First-principles data

Formula  Space group  Case  Theory  Remark  Result
polar orthorhombic Hf0.5Zr0.5O2 whose cation sites are 6.25% Y and 3.12% Ti, with 1.56% of the O sites vacant to compensate  -  unstressed, one Zr15Hf14Y2TiO63 SQS, uniform polarization inversion, SA-type oxygen displacement across the cation planes, Pbcm structure on the path  r2SCAN+rVV10  not checked against measurements  activation barrier for ferroelectric switching 139.9 meV per formula unit; energy difference between the reversed and initial states at fixed dopant positions 7.6 meV per formula unit; half the switched polarization along c 67.6 μC cm⁻²
the reaction MoH2Cp2* → MoH2(Cp)* + (Cp)* on Mo(110) precovered with 4.6 NH per nm²  -  1.75 nm² cell  rev-vdW-DF2  this method missed its lab check on clean surfaces' barriers  activation energy from the adsorbed reactant 0.26 eV; ETS relative to the gas-phase reactant -3.59 eV
a-InGaZnO4  -  O atom (bonded to 2 In, 1 Ga and 1 Zn; 3.28 Å from the defect) at an O vacancy holding two H (charge +2; as one H on metal and a hydroxyl; the missing O was bonded to 2 Ga and 1 Zn; nearest metals Ga at 2.0 Å, Zn at 2.1 Å, Ga at 2.5 Å, Ga at 3.1 Å and In at 3.4 Å)  HSE06 on r2SCAN geometries  such values missed their lab check; a learned potential made the glass  ¹⁷O quadrupolar coupling constant C_Q -2.61 MHz
[SbF(OH)3]⁻ dissolved in water  -  seesaw geometry, singlet state  ωB97M-V/SMD//B3LYP-D4 with no outer waters  -  Sb-F bond order (Wiberg) 0.33; lowest Sb–OH Wiberg bond index 0.57; max Wiberg BO for Sb–hydroxo bonds 0.64
aqueous cleavage of the Si-N bond of Si(NH2)2-NH in the ring Si(NH2)2NH(SiH2NH)2 (a cluster model of silicon nitride) by F⁻  -  3 additional explicit water molecules, 1 M etchant, associative mechanism  B3LYP-D4/C-PCM  this method missed its lab check; ωB97M-V's Si-N barriers are far below those from measured etch rates  free energy difference at 25 °C between the two points that fix the ωB97M-V barrier (upper minus lower) 89.8 kJ/mol
amorphous indium gallium oxide with an atomic In:Ga ratio of 1:2  -  In atom (bonded to 6 O; 3.66 Å from the defect) at an O vacancy (charge +2; the missing O was bonded to 2 In and 1 Ga; nearest metals Ga at 2.1 Å, In at 2.4 Å, In at 2.7 Å, Ga at 3.0 Å and Ga at 3.4 Å)  DFT-r2SCAN  not checked against measurements; a learned potential made the glass; without the cell's charged background, about 0.2 eV higher per unit of positive charge; with the core hole its sign may differ  initial-state chemical shift of the In 1s binding energy from its mean in the defect-free film 0.58 eV; In 1s binding energy shift without final-state effects, relative to the same atom in the absence of the defect 0.06 eV
ferroelectric TaLiO3  -  Sn_Li center, μi = μi(pure element) for every species  DFT-HSE06  not checked against measurements  ΔHf (EF = E_VBM + Eg/2) 1.19 eV; defect charge state q (EF at midgap) 3 e; E_f(q = +3, EF = E_VBM) -7.04 eV; E_f(q = +1, EF = E_VBM) 1.11 eV
As dangling bond (back-bonds to one As, one Ga and one In) near Al2O3 on In0.5Ga0.5As(001) with an As-terminated surface  -  1.3 Å into the In0.5Ga0.5As from interface 1, the upper As-terminated (001) face of In0.5Ga0.5As against Al2O3, total charge 0, reaction: As• + H2O → As-OH + H  LC-ωPBE + transition-state theory with a kT/h prefactor  one path at one site in one model; the released atom ends up bonded, not free; an end point may not be fully relaxed; may include a change elsewhere in the stack; more than one step, with one saddle converged; not checked against measurements  log10(k_reverse [s⁻¹]) at 125 °C, incl. ZPE -2.9; log10(k_reverse [s⁻¹]) at 400 °C, incl. ZPE 3.8
the reaction MeCpH* → (MeCp)* + H* on Al/Sc-terminated Al3Sc(111)  -  MeCpH: 1-methylcyclopentadiene  rev-vdW-DF2  this method missed its lab check  activation energy from the adsorbed reactant 0.28 eV; ETS relative to the gas-phase reactant -0.97 eV
the reaction CH3NH* → CH3* + NH* on Al/Ni-terminated NiAl(110)  -  -  harmonic transition-state theory on rev-vdW-DF2  this method missed its lab check on barriers  decadic logarithm of the forward rate coefficient in s⁻¹ at 200 °C -3.7; decadic logarithm of the forward rate coefficient in s⁻¹ at 300 °C -0.7; decadic logarithm of the forward rate coefficient in s⁻¹ at 400 °C 1.4; log10 of the reverse rate constant in s⁻¹ at 300 °C, per site at unit coverages -2.0
wurtzite AlN  P63mc, no. 186  Mn_i center, +1 charge state, 1 × 10²⁰ defects per cm³, excluding phonon scattering by free carriers  r2SCAN + T-matrix and Boltzmann transport  this method missed its lab check on dopants that give free carriers; the defect's scattering is probably a little low  average inverse phonon lifetime due to defects at 2 THz 0.64 ns⁻¹; average inverse phonon lifetime due to defects at 3 THz 3.4 ns⁻¹; average inverse phonon lifetime due to defects at 4 THz 11 ns⁻¹; average inverse phonon lifetime due to defects at 6 THz 53 ns⁻¹; average inverse phonon lifetime due to defects at 8 THz 99 ns⁻¹; average inverse phonon lifetime due to defects at 12 THz 120 ns⁻¹
gaseous RhH2Cl⁺  -  doublet, rearranged, cation of: chlorodihydridorhodium  r2SCAN-D4//ωB97X-D3(BJ)  a ground state's spin is unsure  electronic energy difference E(quartet) − E(doublet) 0.09 eV
MgO  Fm-3m, no. 225  K_i center, μi = μi(pure element) for every species  DFT-HSE06  a lower state may be missing; not checked against measurements  ΔHf (EF = E_VBM + Eg/2) 9.83 eV; defect charge state q (EF at midgap) 1 e; E_f(q = +1, EF = E_VBM) 6.56 eV
β-Si3N4  P63/m, no. 176  P_N center, charge -1, spin 1/2, on the N site with 3 Si at a mean 1.74 Å, about C1 symmetry, nucleus: N with 3 Si at 1.70 to 1.75 Å, 1.75 Å from the atom with the most spin  DD-PBE0 on HSE06 geometries  this charge is never the stable one; the sign means little, as η is near 1  ¹⁴N nuclear quadrupole coupling constant -1.42 MHz
Si3H8 on Ni/Si-terminated NiSi(111) with 2.6 preadsorbed Si atoms per nm²  -  in-plane cell area 1.16 nm²  optB88-vdW//rev-vdW-DF2  the same calculation in rev-vdW-DF2 missed its lab check on clean surfaces  binding energy to the surface (negative if bound) -0.64 eV
clean RuAl(110)  -  surface Al atom (bonded to 6 Ru and Al, and to N of the adsorbate; level with the adsorbate-free surface's top heavy atom) beside reacted NF3 (split into N (on Al and Ru) and 3 × F (on Al and Ru)), at a coverage of 1.00/nm²  RPBE ΔSCF on r2SCAN+rVV10 geometries  its lab check passed, but had no case like this; other products may be lower  Al 2p3/2 binding energy shift relative to the substrate peak 0.59 eV
hydrolytic cleavage of the silicon–oxygen bond of the SiO2 model compound Si(OSiH3)2(OH)-OSiH3 facilitated by aqueous HF  -  3 additional explicit water molecules, 1 M etchant, associative mechanism  ωB97M-V/SMD//B3LYP-D4  this method missed its lab check  relative electronic energy of the pre-reactive complex (separated reactants set to zero) -39.6 kJ/mol; ΔE‡_el (separated reactants → TS1, Si-O bond formation) -9.9 kJ/mol; ΔE_elec of the intermediate (adduct) vs. separated reactants -15.1 kJ/mol; electronic energy of TS2 (Si–O bond cleavage and 2 H transfers) relative to separated reactants 19.7 kJ/mol; electronic energy of the post-reaction complex with respect to the separated reactants -25.5 kJ/mol
interstitial F in amorphous In-Ga-Zn-O with an In:Ga:Zn atomic ratio of 5:1:6  -  at a site where it rests at charge -1 as a fluoride ion, with F bonded to Ga at 1.98 Å, Zn at 2.10 Å, In at 2.60 Å, Fermi level at the conduction band minimum, against ½F2  DFT-r2SCAN  a learned potential made the glass; not checked against measurements; one site in one model  ΔEf (charge -1) -2.93 eV
Ru  P63/mmc, no. 194  Hf_Ru at the (10-12) CTB  RPBE on r2SCAN geometries  not checked against measurements  E_seg at the tighter in-plane site of the fault, negative for binding 0.251 eV; segregation energy at the lowest-energy site near the fault (negative = bound) -0.867 eV
Mo monomer on Cu(100) with a quarter of the first-layer atoms replaced by Pd  -  -  DFT-PBEsol  not checked against measurements; the added element's arrangement is assumed  lowest-barrier direction's hop activation energy 0.628 eV; energy barrier for the exchange mechanism with a surface atom 0.529 eV
wurtzite-type ZnO with magnesium substituted on 50% of the cation sites  -  fully relaxed, single Zn24Mg24O48 SQS, single domain  r2SCAN+rVV10  not checked against measurements  elastic modulus C11 207 GPa; elastic modulus C12 119 GPa; elastic modulus C13 107 GPa; elastic modulus C33 182 GPa; elastic modulus C44 47 GPa
the gas-phase dissociative ionization e⁻ + Ru(CO)4 → Ru(CO)3 + CO⁺ + 2 e⁻  -  -  CCSD(T)//ωB97X-D3(BJ)  not checked against measurements  thermochemical threshold at 0 K 15.67 eV
single Mo adatom at a close-packed step of fcc Co(100)  -  -  transition-state theory on RPBE  the same calculation in r2SCAN+rVV10 missed its lab check on barriers; the adatom is metastable, as it's lower once it enters or rearranges the surface  step-edge diffusion hop rate per path along the lower side of the step at 25 °C 7.5e+07 s⁻¹; step-edge diffusion hop rate per path along the lower side of the step at 100 °C 6.2e+08 s⁻¹; step-edge diffusion hop rate per path along the lower side of the step at 250 °C 6.9e+09 s⁻¹; step-edge diffusion hop rate per path along the lower side of the step at 400 °C 2.6e+10 s⁻¹
OH⁻-induced splitting of the Si–N bond of the water-solvated silicon nitride cluster Si(NHSiH3)2(NH2)-NHSiH3  -  3 additional explicit water molecules, 1 M etchant, associative mechanism  ωB97M-V/SMD//B3LYP-D4  this method missed its lab check; the change with temperature is unreliable; ωB97M-V's Si-N barriers are far below those from measured etch rates  free energy of activation ΔG_act (80 °C, max. rise from reactants or any prior minimum) 67.9 kJ/mol; common logarithm of the transition-state theory (TST) rate per bond per second in 1 molar etchant at 80 °C 2.8
the gas-phase dissociative ionization e⁻ + GeCl2(thf) → GeCl(thf) + Cl⁺ + 2 e⁻  -  thf: tetrahydrofuran  PBE0-D3(BJ)//ωB97X-D3(BJ)  not checked against measurements  thermochemical threshold at 0 K 17.09 eV
Ru⁻ formation from gaseous Ru(OH) by electron attachment with loss of neutral OH  -  -  CCSD(T)//ωB97X-D3(BJ)  not checked against measurements; an atom's spin-orbit lowering may be too small  thermochemical threshold at 0 K 2.23 eV
amorphous Al2O3 with 7.2 OH/nm²  -  Mo(CO)6 adsorbed on a full inhibitor layer of acetylacetone (enol) (bound by Hacac + OH* → C5H7O2* + H2O; 3.6 per nm²), A = 1.11 nm² per cell  optB88-vdW//r2SCAN+rVV10  not checked against measurements; one patch of a glass that a learned potential made; the slab has a lower form  molecular adsorption energy (negative if bound) -0.67 eV
zinc-blende GeSi  F-43m, no. 216  Be_Ge center, ordered approximant, net defect charge -2 e  PBEsol (partly with r2SCAN force constants) + T-matrix  not checked against measurements; from a small supercell, whose images affect the defect strongly; the real, disordered material conducts heat much less well  phonon-scattering resonance frequency f_res 4.4 THz
Mo5Si3  I4/mcm, no. 140  Si-rich by 0.2 at.%  r2SCAN + dilute-defect thermodynamics  this method missed its lab check on diffusion in compounds; a lower path may exist  effective Ea of diffusion by the divacancy mechanism at 300 °C, c direction, sum of formation and migration energies 5.09 eV
an isolated pair of neutral Al and Bi atoms  -  lowest electronic state found, head-on collision, by centre-of-mass energy  scalar-relativistic CCSD(T)  not checked against measurements  internuclear separation at closest approach for E = 300 eV 0.832 Å; internuclear separation at closest approach for E = 1000 eV 0.584 Å
clean strained Si(001)-(2×1), ε∥ = −1.5%  -  reaction AsH3(g) → AsH2* + H* (dissociative adsorption) at the two atoms of one dimer (bare Si and bare Si), A = 2.29 nm² per surface cell  transition-state theory on rev-vdW-DF2//r2SCAN+rVV10  r2SCAN+rVV10 missed its lab check on barriers  log10(rate/s⁻¹) per free site from the gas at 1 Torr, 400 °C 4.1; log10(rate/s⁻¹) per free site from the gas at 1 Torr, 600 °C 3.8; log10(rate/s⁻¹) per free site from the gas at 1 Torr, 800 °C 3.6; log10(rate/s⁻¹) per free site from the gas at 1 Torr, 1000 °C 3.5; log k (base 10, s⁻¹) referenced to the adsorbed state, T = 400 °C 8.8; log k (base 10, s⁻¹) referenced to the adsorbed state, T = 600 °C 9.7
SiO2 (amorphous, dried, strained exposed Si, 1.4 free OH/nm²)  -  BCl3 adsorbed, A = 1.45 nm² per cell  r2SCAN+rVV10  not checked against measurements; one patch of a glass that a learned potential made; the slab has a lower form  molecular adsorption energy (negative if bound) -0.60 eV